| Crystal | Space group | Case | Functional | Remark | Calculated energy gap [eV] |
|---|---|---|---|---|---|
| V7Nb6 | No. 166 | - | HSE06 hybrid DFT | - | 0.00 |
| Cs2TlBr3 | Immm | - | DFT-LDA | - | 3.43 |
| Mg3SSeTe | No. 44 | - | optB88-vdW | - | 1.99 |
| Na2SrSnSe4 | I-42m | - | HSE06 hybrid DFT | - | 2.74 |
| AuAgCu4Y6 | No. 139 | - | HSE06 hybrid DFT | - | 0.00 |
| CAuClSe | No. 63 | (010) in-plane biaxial strain of -1% | r2SCAN0 | - | 3.81 |
| In2Al2NAs3 | P3m1 | - | DFT (PBEsol) | - | 0.00 |
| Si2GeC3 | Cm | Cm order with 36% unlike pairs | GFN1-xTB (tight binding) | - | 2.55 |
| SeO2 | No. 135 | - | vdW-DF3-opt1 | - | 3.49 |
| AlScSb2 | No. 186 | - | TPSS | - | 0.00 |
| TaMg2N3 | No. 15 | uniaxial strain ∥ [010]: -1.5% | DD-RSH-CAM | - | 3.06 |
| Sc3Y3AsSe5 | No. 8 | - | v2-sregTM | - | 0.00 |
| NbAlO4 | No. 18 | (100) in-plane biaxial strain of -0.5% | DSH | - | 4.55 |
| C10H12O8 | No. 2 | 1.5 GPa | DSH | - | 6.90 |
| Mo2Ta3Nb4 | No. 164 | 4 GPa | DFT (PBEsol) | - | 0.00 |
| InPd3Ag3Sb | No. 44 | (010) in-plane biaxial strain of +2.4% | HSE06 hybrid DFT | - | 0.00 |
| InLuOSe2 | No. 129 | - | r2SCAN+SOC | - | 0.85 |
| C2H18CdN2O12S2 | P-1 | at 1 GPa | B3LYP+SOC | - | 6.81 |
| SnSc2MgO6 | No. 146 | - | HSE06 hybrid DFT | - | 5.48 |
| LaMoO4 | I41/amd | on the lattice of GdMoO4 | HSE06 hybrid DFT | doubtful | 1.26 |
| FeCoPd4Ni5 | Cm | +3% biaxial strain in the (001) plane, other dimensions held | HSE06 hybrid DFT | - | 0.00 |
| AlSc3Cd2O8 | No. 166 | - | HSE06 hybrid DFT | - | 4.08 |
| NiY5Se4 | No. 87 | (001) in-plane biaxial strain of +1.6% | HSE06 hybrid DFT | - | 0.00 |
| MoSnS4 | No. 8 | - | HSE06 hybrid DFT | - | 0.00 |